Formula	Space group	Method	Remark	Electron effective mass [m_e]
La2YCu3O6	C2/m	SOGGA	doubtful	0.75
Cd2Ge2AsP3	C2, monoclinic	HSE06	-	0.09
Ca2MgS3	P-3m1, trigonal	LDA	-	0.44
ZnV2O6	Amm2	PBEsol	-	1.55
Ba2SiS4	P21/m, monoclinic	rev-vdW-DF2	-	0.96
SbSeO	I4/mmm	HSE06	doubtful	0.27
Ca3Li2Zn2P4	P-3m1	HISS	doubtful	0.22
Zn4SiGe3N8	P1, triclinic	r2SCAN	-	0.23